With HSE06 hybrid DFT, we obtain for an O vacancy near the interface of Al2O3 on In-terminated InP(001) (2.5 Å into the amorphous Al2O3 from interface 1, the upper cation-terminated (001) face of InP against Al2O3, at a site bonded to 3 Al) (remark: one site in one model; shallow levels aren't counted; includes a wider rearrangement of the stack; a lower structure may be missing) a defect charge q stable over the whole InP bandgap of 2 e. With HISS, we obtain for an indium dangling bond with two P neighbours and one O neighbour plus an added H atom, near a HfO2/InP(001) (In-terminated) interface (depth 1.0 Å in InP from interface 2, between its lower cation-terminated (001) face and HfO2) (remark: one site in one model; shallow levels aren't counted; a lower structure may be missing; a form with H as a separate proton is probably lower) a defect charge q stable over the whole InP bandgap of 0.00 e.